Calculated properties

Crystal	Symmetry	System	Functional	Result	lab value
trigonal CoGa5(BO3)6	P321, No. 150	-	r2SCAN	mass per unit volume 4.99 g/cc; ΔE vs. competing phases 10 meV/atom; atomization energy per atom 5.84 eV/atom	-
monoclinic Ca2SiS4	P2_1, No. 4	-	r2SCAN	mass per unit volume 2.50 g/cc; ΔE vs. competing phases 39 meV/atom; atomization energy per atom 4.68 eV/atom	-
Ta3AlC2	P63/mmc	-	r2SCAN+rVV10	mass per unit volume 12.52 g/cc; ΔE vs. competing phases -13 meV/atom; atomization energy per atom 8.03 eV/atom; electronic DOS g(EF) 0.07 per eV per atom	density 12.2 g/cm³ (theoretical density from lattice parameters)
triclinic PbCu15Zn8GaSn7S32	P1, No. 1	-	r2SCANh	mass per unit volume 4.66 g/cc; ΔE vs. competing phases 27 meV/atom	-
tetragonal Hg8AlSi2AsTe16	P-4, No. 81	-	r2SCAN+rVV10	mass per unit volume 6.99 g/cc; atomization energy per atom 2.37 eV/atom; electronic DOS g(EF) 0.019 per eV per atom	-
tetragonal Hf5CN4	I4/m, No. 87	-	r2SCAN	mass per unit volume 13.57 g/cc; ΔE vs. competing phases 11 meV/atom; atomization energy per atom 7.68 eV/atom; electronic DOS g(EF) 0.28 per eV per atom	-
hexagonal Y2O2S	P-3m1	-	r2SCAN	mass per unit volume 4.88 g/cc; ΔE vs. competing phases -103 meV/atom; atomization energy per atom 6.88 eV/atom	density 4.9 g/cm³ (Tb-activated phosphor)
K3HgRu4O12	R3	-	r2SCAN	mass per unit volume 5.27 g/cc; atomization energy per atom 4.34 eV/atom; electronic DOS g(EF) 0.20 per eV per atom	-
cubic SmPaO4	Fd-3m, No. 227	-	r2SCAN	mass per unit volume 9.18 g/cc; ΔE vs. competing phases 20 meV/atom	-
WS2	P31m	-	r2SCAN+D4	mass per unit volume 7.36 g/cc; ΔE vs. competing phases 207 meV/atom	WS2 (phase not stated): density 7.5 g/cm³ (hexagonal)
tetragonal ZrMnGe	I4/mmm, No. 139	-	r2SCAN	mass per unit volume 6.99 g/cc; ΔE vs. competing phases 45 meV/atom; atomization energy per atom 4.93 eV/atom; electronic DOS g(EF) 0.72 per eV per atom	-
monoclinic CaYGaGeO6	Pc, No. 7	-	r2SCAN+rVV10	mass per unit volume 5.75 g/cc; ΔE vs. competing phases 42 meV/atom; atomization energy per atom 5.90 eV/atom	-
tetragonal CsDyTe4	P4/nbm, No. 125	-	r2SCAN+rVV10	mass per unit volume 6.06 g/cc; ΔE vs. competing phases -12 meV/atom	-
tetragonal Hf3Rh2Bi2	I4/mmm, No. 139	-	r2SCAN	mass per unit volume 12.19 g/cc; ΔE vs. competing phases 90 meV/atom; atomization energy per atom 5.50 eV/atom; electronic DOS g(EF) 0.57 per eV per atom	-
orthorhombic BaSc2Se4	Pmmn, No. 59	-	r2SCAN	mass per unit volume 4.40 g/cc; ΔE vs. competing phases 5 meV/atom; atomization energy per atom 5.01 eV/atom	-
monoclinic CaLaMgFeO6	Pc, No. 7	-	r2SCAN+rVV10	mass per unit volume 5.34 g/cc; ΔE vs. competing phases -50 meV/atom; atomization energy per atom 5.82 eV/atom	-
tetragonal La12Cu11Sb16	P-4, No. 81	-	r2SCAN	mass per unit volume 7.42 g/cc; ΔE vs. competing phases 5 meV/atom; atomization energy per atom 4.32 eV/atom; electronic DOS g(EF) 0.20 per eV per atom	-
KLi11Au6Sn6	P-3m1	-	r2SCAN+rVV10	mass per unit volume 7.41 g/cc; ΔE vs. competing phases 58 meV/atom; atomization energy per atom 3.07 eV/atom; electronic DOS g(EF) 0.33 per eV per atom	-
rhombohedral Zr4O3	R-3m, No. 166	-	PBEsol	mass per unit volume 6.39 g/cc; ΔE vs. competing phases 249 meV/atom; electronic DOS g(EF) 0.46 per eV per atom	-
PbCu2O2	C2/c	-	r2SCAN	mass per unit volume 8.09 g/cc; ΔE vs. competing phases 13 meV/atom; atomization energy per atom 4.03 eV/atom	-
cubic Pb15InTe16	Im-3m, No. 229	-	revTPSS	mass per unit volume 8.01 g/cc; electronic DOS g(EF) 0.18 per eV per atom	-
orthorhombic Ta3Se7	Pmmn, No. 59	ISPIN = 1	r2SCAN+rVV10	mass per unit volume 8.17 g/cc; atomization energy per atom 5.22 eV/atom; electronic DOS g(EF) 0.293 per eV per atom	-
Sr3Zr2O5S2	Cmc21	-	r2SCAN	mass per unit volume 4.77 g/cc; ΔE vs. competing phases 53 meV/atom; atomization energy per atom 6.28 eV/atom	-
rhombohedral Hf9N8Te8	R-3m, No. 166	-	r2SCAN	mass per unit volume 9.19 g/cc; ΔE vs. competing phases 53 meV/atom; atomization energy per atom 5.93 eV/atom; electronic DOS g(EF) 0.19 per eV per atom	-